Simulation summary

[r2SCAN meta-GGA] Sc₂ZrTe₄ in #12: energy of formation = -1.30 eV per atom
[r2SCAN+rVV10] BaBi₃ in #221: energy of formation = -0.56 eV per atom
[r2SCAN+rVV10] Bi₄CdSe₇ in #11: energy of formation = -0.48 eV per atom
[r2SCAN meta-GGA] TaVW in #74: energy of formation = -0.14 eV per atom